Simulation summary

crystal	symmetry	case	theory	remark	magnetic moment per atom [μ_B/atom]
TmFe2Si2	I4/mmm, #139	(100) facet, 3.9 Å slab	r2SCAN	-	1.22
MnFe3PtPd	Pmm2, #25	(110) facet, 4.3 Å slab	HSE06	-	2.51
Ru4Co3Au2	Fmm2, #42	-	TM	not the ground state	0.46
Rh2O3(II)-type Fe2O3	-	(100) facet, 13.8 Å slab	r2SCAN	-	1.95
Pd3NiZn2	Cmmm, #65	(010) facet, 6.3 Å slab	r2SCAN	-	0.18
Co2Se3	-	(0001)-cut slab, thickness ≈ 10 Å, Cr substituted for the outermost Co	HSE06	-	0.31
Hf2Se	-	(0001) film, about 12 Å thick, with Ti for the outermost Hf	MS1	-	0.47
UPb2	Cmmm, #65	-	PBEsol+SOC	-	0.78
Ti4Mn3Ir	Pmmm, #47	-	PBEsol	-	0.12
SrFe2Se4	I4/m	-	PBEsol	-	0.12
NbMn2S6	C2/m, #12	freestanding sheet, layer count 1	LDA	-	0.56
Cu2Ni3Pd2	Cm, #8	-	PBEsol	-	0.29
Mn2MoWPt2Ni2	Fmmm	-	WC	doubtful	0.26
double perovskite Ca2FeOsO6	-	(010) facet, 5.5 Å slab	PBEsol	doubtful	0.20
Mn3Rh2Pt	P-3m1, #164	(10-10) facet, 7.4 Å slab	HSE06	-	2.48
MoRh2Co	I4/mmm, #139	-	PBEsol	-	0.37
VNbO4	I41/a	-	HSE06	-	0.33
CeTeCl	P4/nmm	(001) surface, 8.1 Å film	r2SCAN	-	0.33
Mn2Fe5	P-1, #2	(001) facet, 12.3 Å slab	r2SCAN	-	3.05
CoNi5In2	I4/mmm, #139	-	r2SCAN	-	0.37
FeCoNi3	Cmcm, #63	(001) facet, 6.9 Å slab	r2SCAN	-	1.43
CoPt3Cu4	P-1, #2	-	PBEsol	-	0.23
MnGa2O4	C2/m	(110) surface, 11.5 Å film	HSE06	not the ground state	0.71
MnNi4Si5Ge	Cm	-	r2SCAN+rVV10	-	0.38